DFT results

Compound & Symmetry & Case & Method & Result \\
\hline
rock salt yttrium mononitride & Fm-3m & - & a photodiode's simulation (drift-diffusion, with HSE06's gap and carriers and r²SCAN's spectrum) & bandwidth-efficiency product 0.00 GHz; quantum efficiency at 850 nm 0.00 % \\
rhombohedral Ca$_2$Mg$_3$In & R-3m & - & r²SCAN & computed band gap 0.0 eV \\
half-Heusler LuNiBi & F-43m & temperature: 300, bands: hse06, carriers: holes, doping: 19 & AMSET without the carriers' screening of phonons (r²SCAN's bands fitted to HSE06's, with spin-orbit coupling) & mobility of holes at 300 K by AMSET 817 cm²/(V s); mobility of holes at 300 K by AMSET along the second-best axis 817 cm²/(V s); share of polar phonons in the pure crystal's scattering of holes at 300 K 91 %; rate at which polar phonons scatter holes in the pure crystal at 300 K 6.4 per ps; mobility with 10¹⁹ holes per cm³ at 300 K by AMSET 475 cm²/(V s); conductivity with 10¹⁹ holes per cm³ at 300 K by AMSET 915 S/cm \\
monoclinic Na$_2$CdSiO$_4$ & Pc & carriers: electrons & HSE & least vertical distance from the electrons' band to the next, near its edge, in HSE06 2.73 eV \\
La4Sn3GeO14 & R-3m & - & r²SCAN & net magnetic moment 0.0 μB per atom \\
SnSb2 & P-3m1 & - & r²SCAN+rVV10 & plasma frequency along a 9.89 eV; plasma frequency along b 9.89 eV; plasma frequency along c 10.04 eV; highest plasma frequency of any direction 10.04 eV \\
orthorhombic GeSiO$_4$ & Cmmm & - & DD-RSH-CAM with spin-orbit coupling & computed excess of the least direct gap over the band gap by DD-RSH-CAM 0.00 eV \\
monoclinic InZr$_2$Te$_4$ & P2/m & - & r²SCAN+rVV10 & volume 33 Å³ per atom \\